DFT results

Within DFT (PBEsol), the Ni$_{3}$Fe(100) surface in No. 139 (film thickness 3.5 Å) is found to have a work function of 4.9 eV.

the zinc-blende ScN(110) surface (film thickness 8.6 Å) was studied in HSE06 hybrid DFT, where its theoretical band gap equals 2.3 eV. In experiments on bulk ScN (Fm-3m), the band gap is 0.9 eV.

Within DFT (PBE), the ordered Hf$_{0.5}$Ti$_{0.5}$O$_{2}$(100) surface in No. 31 (film thickness 3.9 Å) is found to have a theoretical smallest direct gap of 4.282 eV.

Within DFT (PBEsol), the VWN$_{2}$(100) surface in No. 44 (film thickness 9.8 Å) is found to have a surface energy of 2.9 J/m2.

Within DFT (PBEsol), the 2H-ScCuO$_{2}$(11$\bar{2}$0) surface in No. 194 (film thickness 8.0 Å) is found to have a mean distance to the nearest neighbour of 1.868 Å, a distance between the film's outermost nuclei of 6.273 Å and a shortest distance between two atoms of 1.801 Å.

Within r²SCAN+rVV10, a neutral Sn monovacancy in NbSnS$_{4}$ in No. 10 (24-atom host supercell, chemical potentials taken from the elemental phases) (remark: doubtful: it includes the strain energy of another functional's geometry) is found to have a defect formation energy of 1.9 eV.

Within PBE0@PBE, a (110) surface slab of PbSnTe$_{2}$ (film thickness ~10 Å, {100}-oriented with respect to the parent cubic axes, Ge in place of the outermost Sn) is found to have a theoretical smallest direct gap of 1.442 eV.

A sheet of MoSeTe in P63mc (1 layer) was studied in DFT (PBEsol), where its theoretical band gap equals 1.4 eV.

The (100) surface of SrCu2Sb2 in P4/nmm (4.5 Å film) was studied in DFT (PBEsol), where its work function equals 3.9 eV.

P replacing O (site 3 of 4) in ZnSiO$_{3}$ in No. 44 (1 out of 30) was studied in BLYP, where its net spin moment of the cell equals 1 μB and its largest spin moment on one atom equals 0.502 μB.

A (010) surface slab of TiSi (t ≈ 13 Å, outermost Ti atoms replaced with Ta) was studied in optB88-vdW, where its work function equals 4.2 eV.

Within DFT (PBE), the hexagonal LaCl$_{3}$(0001) surface in No. 176 (film thickness 4.4 Å) is found to have a surface energy of 0.1 J/m2.

Within SevenNet-l3i5 (machine-learned potential), Ag substituting for Li in rock-salt LiCl in Fm-3m (1 in 27) is found to have a substitution energy of 3.0 eV.

Within PBEsol+D3(BJ), the InGa$_{2}$Sb$_{3}$(100) surface in No. 119 (film thickness 8.8 Å) is found to have an electron affinity of 4.0 eV.

A neutral Te monovacancy (next to 4 La and 1 Lu) in a sheet of LuLaTe$_{6}$ (calculated in a cell of 32 atoms) was studied in DFT (PBE) (remark: doubtful), where its density of states within about 0.4 eV of the Fermi level equals 0.249 states/eV per atom.

Ti4NbN5 in Immm was studied in DFT (PBE), where its density of states within about 0.2 eV of the Fermi level equals 0.455 states/eV per atom.

InBP$_{2}$ in No. 160 was studied in MACE-MPA-0 (machine-learned potential), where its energy of formation equals 0.2 eV/atom.

A neutral Se vacancy (next to 3 Mo) in WMoSe4 in P-6m2 (24-atom cell, from the pure elements) was studied in DFT (PBE) (remark: doubtful: it includes the strain energy of another functional's geometry), where its defect formation energy equals 2.6 eV.

Within PBE+U, the CuZnO$_{2}$(11$\bar{2}$0) surface in No. 156 (film thickness 4.8 Å) is found to have a work function of 5.5 eV.

Within DFT (PBE), a (001) surface slab of SrS (~12 Å thick) is found to have a theoretical band gap of 2.6 eV.

Within DFT (PBEsol), Sn replacing Ga (next to 4 P) in Ga$_{3}$P$_{2}$As in No. 156 (1 out of 12) (remark: doubtful) is found to have a substitution energy of 1.5 eV.

Within HSE06 hybrid DFT, the (100) surface of In2TeS in Pmn21 (4.2 Å film) is found to have an ionization energy of 5.7 eV.

Ge3Si in P-6m2 was studied in r2SCAN meta-GGA, where its lattice constant a equals 3.958 Å and its lattice constant c equals 12.97 Å.

Within DFT (PBEsol), the ordered Si$_{0.5}$Ge$_{0.5}$(100) surface in No. 40 (film thickness: 7.8 Å, termination: H) is found to have an electron affinity of 3.5 eV.